Task: estimate the LAK + Landauer transport result for Ta substituting for Cu at the (211) twin boundary in θ-CuAl2 (2.71 solute atoms per nm²) (remark: the same calculation in r2SCAN missed its lab check on pure metals' clean boundaries; may include another fault beside the boundary; a lower, rearranged form isn't counted; the solute changed the boundary's structure; may not be converged).
Answer: specific resistance added to the clean boundary's 0.261 fΩ m², specific resistance 1.21 fΩ m², mean electron reflection probability 53.0 % and Landauer conductance per area 0.4383 ×10¹⁵ S/m²

Q: What does PBEsol+SOC + Landauer transport give for W at the grain boundary of a Σ3 (112)[1-10] symmetric tilt bicrystal of fcc Ir (substitutional at Ir site, 5.52 solute atoms/nm²) (remark: the same calculation in r2SCAN missed its lab check on pure metals' clean boundaries; the solute hardly binds there; the solute's site lies off the boundary plane; may not be converged)?
A: The specific resistance added to the clean boundary's is 0.238 fΩ m², the specific resistance is 0.840 fΩ m², the mean electron reflection probability is 61.5 % and the Landauer conductance per area is 0.7325 ×10¹⁵ S/m².

Q: What does LAK + Landauer transport give for Ta at the Σ17 (410)[001] symmetric tilt grain boundary in fcc Cu (substituting for Cu, 1.26 solute atoms per nm²) (remark: the same calculation in r2SCAN missed its lab check on pure metals' clean boundaries; may not be converged)?
A: The specific resistance added to the clean boundary's is 0.22 fΩ m², the specific resistance is 0.353 fΩ m², the mean electron reflection probability is 28.6 % and the Landauer conductance per area is 0.8093 ×10¹⁵ S/m².

Q: What does PBEsol + Landauer transport give for Zn solute at the Σ9 (114)[1-10] STGB in fcc Rh (substitutional at Rh site, 0.82 solute atoms/nm²) (remark: the same calculation in r2SCAN missed its lab check on pure metals' clean boundaries; may not be converged)?
A: The specific resistance added to the clean boundary's is 0.047 fΩ m², the specific resistance is 0.466 fΩ m², the mean electron reflection probability is 52.3 % and the Landauer conductance per area is 1.123 ×10¹⁵ S/m².

Task: estimate the LAK + Landauer transport result for H at the Σ9 (114)[1-10] symmetric tilt grain boundary in bcc W (interstitial, 1.17 solute atoms per nm²) (remark: the same calculation in r2SCAN missed its lab check on pure metals' clean boundaries; may not be converged).
Answer: specific resistance added to the clean boundary's -0.040 fΩ m², specific resistance 1.51 fΩ m², mean electron reflection probability 53.5 % and Landauer conductance per area 0.3554 ×10¹⁵ S/m²

Q: What does LDA + Landauer transport give for manganese replacing aluminum at a Σ9 (221)/[1-10] symmetrical tilt grain boundary in NiAl with the CsCl structure (solute coverage of 1.35 nm⁻²) (remark: the same calculation in r2SCAN missed its lab check on pure metals' clean boundaries; a lower structure may exist; what a magnetic solute adds depends strongly on the functional; may not be converged)?
A: The specific resistance added to the clean boundary's is 0.040 fΩ m², the specific resistance is 1.08 fΩ m², the mean electron reflection probability is 53.4 % and the Landauer conductance per area is 0.4966 ×10¹⁵ S/m².

Q: What does r2SCAN + Landauer transport give for Ru on the Ni site at the (111) twin boundary in MnP-type NiSi (solute coverage of 0.88 nm⁻²) (remark: this method missed its lab check on pure metals' clean boundaries; may not be converged)?
A: The specific resistance added to the clean boundary's is 0.060 fΩ m², the specific resistance is 1.61 fΩ m², the mean electron reflection probability is 49.7 % and the Landauer conductance per area is 0.3079 ×10¹⁵ S/m².